Calculated properties

At the RPBE level, Σ3 (111)[1-10] symmetric tilt grain-boundary diffusion of the substitutional Si–vacancy pair, vacancy on Rh sites, in CsCl-type RhAl (remark: not checked against measurements) shows a segregation energy from the same defect in bulk RhAl (negative if bound) of -2.57 eV.